## orthorhombic K2 Se3 in Cmc2₁, no. 36, free carriers (electrons)
HSE06 with spin–orbit coupling results
S (300 K, doping 1e+18 cm⁻³): -476 μV/K
S (300 K, doping 1e+19 cm⁻³): -282 μV/K
S (300 K, doping 1e+20 cm⁻³): -113 μV/K
S (300 K, doping 1e+21 cm⁻³): -18 μV/K

## rhombohedral Se2 Te1 in R3̄m, no. 166, free holes
HSE06 with spin–orbit coupling results
S (300 K, doping 1e+18 cm⁻³): 567 μV/K
S (300 K, doping 1e+19 cm⁻³): 392 μV/K
S (300 K, doping 1e+20 cm⁻³): 231 μV/K
S (300 K, doping 1e+21 cm⁻³): 110 μV/K

## CaCuScTe2Se in Cmcm, electrons
HSE06 with spin–orbit coupling results
S (300 K, doping 1e+18 cm⁻³): -421 μV/K
S (300 K, doping 1e+19 cm⁻³): -230 μV/K
S (300 K, doping 1e+20 cm⁻³): -81 μV/K
S (300 K, doping 1e+21 cm⁻³): -30 μV/K

## monoclinic ordered Ba₀.₅Sr₀.₅O₂ in C2/m, no. 12, free carriers (electrons)
HSE06 with spin–orbit coupling results
S (300 K, doping 1e+18 cm⁻³): -489 μV/K
S (300 K, doping 1e+19 cm⁻³): -293 μV/K
S (300 K, doping 1e+20 cm⁻³): -119 μV/K
S (300 K, doping 1e+21 cm⁻³): -72 μV/K

## Al2SeO6 in Pnnm, holes
r²SCAN with spin–orbit coupling results
S (300 K, doping 1e+18 cm⁻³): 585 μV/K
S (300 K, doping 1e+19 cm⁻³): 388 μV/K
S (300 K, doping 1e+20 cm⁻³): 199 μV/K
S (300 K, doping 1e+21 cm⁻³): 63 μV/K

## monoclinic C1 F1 N2 Y1 in P2₁/m, no. 11, free holes
r²SCAN with spin–orbit coupling results
S (300 K, doping 1e+18 cm⁻³): 572 μV/K
S (300 K, doping 1e+19 cm⁻³): 374 μV/K
S (300 K, doping 1e+20 cm⁻³): 181 μV/K
S (300 K, doping 1e+21 cm⁻³): 80 μV/K

## orthorhombic ordered GeSe₀.₇₅S₀.₂₅ in Pmn2₁, no. 31, free carriers (electrons)
HSE06 with spin–orbit coupling results
S (300 K, doping 1e+18 cm⁻³): -474 μV/K
S (300 K, doping 1e+19 cm⁻³): -284 μV/K
S (300 K, doping 1e+20 cm⁻³): -139 μV/K
S (300 K, doping 1e+21 cm⁻³): -50 μV/K

## Ge7Si25 in P1, holes
r²SCAN with spin–orbit coupling results
remark: The undoped crystal's own electrons and holes change the coefficient by 10 μV/K or more up to 10¹⁸ per cm³ at 600 K and up to 10¹⁹ at 900 K, and the second set's often at heavier doping and lower temperature too. Those values hang on the gap, and on giving electrons and holes the same relaxation time. r2SCAN usually makes a gap too narrow. HSE06 gives these bands a gap of 1.03 eV
S (300 K, doping 1e+18 cm⁻³): 440 μV/K
S (300 K, doping 1e+19 cm⁻³): 253 μV/K
S (300 K, doping 1e+20 cm⁻³): 111 μV/K
S (300 K, doping 1e+21 cm⁻³): 34 μV/K

## hexagonal Al1 B1 Ba1 F2 O3 in P6̄2c, no. 190, free holes
r²SCAN with spin–orbit coupling results
remark: The holes are so heavy that they may hop rather than move in bands, which the calculation assumes
S (300 K, doping 1e+18 cm⁻³): 808 μV/K
S (300 K, doping 1e+19 cm⁻³): 609 μV/K
S (300 K, doping 1e+20 cm⁻³): 410 μV/K
S (300 K, doping 1e+21 cm⁻³): 211 μV/K

## monoclinic As1 Be1 Ge1 P1 in Cc, no. 9, free carriers (electrons)
HSE06 with spin–orbit coupling results
S (300 K, doping 1e+18 cm⁻³): -424 μV/K
S (300 K, doping 1e+19 cm⁻³): -235 μV/K
S (300 K, doping 1e+20 cm⁻³): -92 μV/K
S (300 K, doping 1e+21 cm⁻³): -35 μV/K

## orthorhombic Ba1 N8 O1 Si6 in Imm2, no. 44, free holes
HSE06 with spin–orbit coupling results
S (300 K, doping 1e+18 cm⁻³): 684 μV/K
S (300 K, doping 1e+19 cm⁻³): 487 μV/K
S (300 K, doping 1e+20 cm⁻³): 301 μV/K
S (300 K, doping 1e+21 cm⁻³): 159 μV/K

## marcasite-type RuAs₂, free carriers (electrons)
HSE06 with spin–orbit coupling results
S (300 K, doping 1e+18 cm⁻³): -507 μV/K
S (300 K, doping 1e+19 cm⁻³): -311 μV/K
S (300 K, doping 1e+20 cm⁻³): -133 μV/K
S (300 K, doping 1e+21 cm⁻³): -35 μV/K

## trigonal Li2 O4 Si1 Sr1 in P3₁21, no. 152, free holes
r²SCAN with spin–orbit coupling results
remark: The holes are so heavy that they may hop rather than move in bands, which the calculation assumes
S (300 K, doping 1e+18 cm⁻³): 733 μV/K
S (300 K, doping 1e+19 cm⁻³): 535 μV/K
S (300 K, doping 1e+20 cm⁻³): 338 μV/K
S (300 K, doping 1e+21 cm⁻³): 148 μV/K

## rhombohedral ordered CaSe₀.₅S₀.₅ in R3̄m, no. 166, free carriers (electrons)
HSE06 with spin–orbit coupling results
S (300 K, doping 1e+18 cm⁻³): -492 μV/K
S (300 K, doping 1e+19 cm⁻³): -297 μV/K
S (300 K, doping 1e+20 cm⁻³): -122 μV/K
S (300 K, doping 1e+21 cm⁻³): -31 μV/K

## triclinic Cl2 Nb1 Se2 in P1̄, no. 2, free carriers (electrons)
r²SCAN with spin–orbit coupling results
remark: The undoped crystal's own electrons and holes change the coefficient by 10 μV/K or more up to 10¹⁸ per cm³ at 900 K, and the second set's often at heavier doping and lower temperature too. Those values hang on the gap, and on giving electrons and holes the same relaxation time. r2SCAN usually makes a gap too narrow. HSE06 gives these bands a gap of 1.87 eV
S (300 K, doping 1e+18 cm⁻³): -664 μV/K
S (300 K, doping 1e+19 cm⁻³): -466 μV/K
S (300 K, doping 1e+20 cm⁻³): -270 μV/K
S (300 K, doping 1e+21 cm⁻³): -90 μV/K

## orthorhombic La2 S5 Zr1 in Pnma, no. 62, free carriers (electrons)
HSE06 with spin–orbit coupling results
S (300 K, doping 1e+18 cm⁻³): -442 μV/K
S (300 K, doping 1e+19 cm⁻³): -248 μV/K
S (300 K, doping 1e+20 cm⁻³): -92 μV/K
S (300 K, doping 1e+21 cm⁻³): -23 μV/K

## KCu2NbS4 in Ama2, electrons
r²SCAN with spin–orbit coupling results
S (300 K, doping 1e+18 cm⁻³): -700 μV/K
S (300 K, doping 1e+19 cm⁻³): -502 μV/K
S (300 K, doping 1e+20 cm⁻³): -306 μV/K
S (300 K, doping 1e+21 cm⁻³): -121 μV/K

## monoclinic Hf1 O6 Pt1 Sr2 in C2/m, no. 12, free holes
r²SCAN with spin–orbit coupling results
S (300 K, doping 1e+18 cm⁻³): 740 μV/K
S (300 K, doping 1e+19 cm⁻³): 542 μV/K
S (300 K, doping 1e+20 cm⁻³): 345 μV/K
S (300 K, doping 1e+21 cm⁻³): 158 μV/K

## orthorhombic As1 Cd1 P1 Si1 in I2₁2₁2₁, no. 24, free carriers (electrons)
HSE06 with spin–orbit coupling results
S (300 K, doping 1e+18 cm⁻³): -356 μV/K
S (300 K, doping 1e+19 cm⁻³): -180 μV/K
S (300 K, doping 1e+20 cm⁻³): -87 μV/K
S (300 K, doping 1e+21 cm⁻³): -38 μV/K

## triclinic O4 S1 Sn1 in P1̄, no. 2, free carriers (electrons)
HSE06 with spin–orbit coupling results
S (300 K, doping 1e+18 cm⁻³): -515 μV/K
S (300 K, doping 1e+19 cm⁻³): -319 μV/K
S (300 K, doping 1e+20 cm⁻³): -141 μV/K
S (300 K, doping 1e+21 cm⁻³): -54 μV/K

## orthorhombic Bi1 Cu1 S4 Sn1 in Imma, no. 74, free holes
HSE06 with spin–orbit coupling results
S (300 K, doping 1e+18 cm⁻³): 599 μV/K
S (300 K, doping 1e+19 cm⁻³): 421 μV/K
S (300 K, doping 1e+20 cm⁻³): 231 μV/K
S (300 K, doping 1e+21 cm⁻³): 72 μV/K

## orthorhombic O5 Si2 Sr1 in Cmce, no. 64, free holes
HSE06 with spin–orbit coupling results
S (300 K, doping 1e+18 cm⁻³): 651 μV/K
S (300 K, doping 1e+19 cm⁻³): 453 μV/K
S (300 K, doping 1e+20 cm⁻³): 257 μV/K
S (300 K, doping 1e+21 cm⁻³): 77 μV/K

## beta-MoO₃ in P2₁/c, no. 14, free carriers (electrons)
r²SCAN with spin–orbit coupling results
S (300 K, doping 1e+18 cm⁻³): -618 μV/K
S (300 K, doping 1e+19 cm⁻³): -421 μV/K
S (300 K, doping 1e+20 cm⁻³): -233 μV/K
S (300 K, doping 1e+21 cm⁻³): -63 μV/K

## K2Mg(H2P2O7)2·2H2O in P-1, holes
HSE06 with spin–orbit coupling results
remark: The holes are so heavy that they may hop rather than move in bands, which the calculation assumes
S (300 K, doping 1e+18 cm⁻³): 774 μV/K
S (300 K, doping 1e+19 cm⁻³): 576 μV/K
S (300 K, doping 1e+20 cm⁻³): 377 μV/K
S (300 K, doping 1e+21 cm⁻³): 174 μV/K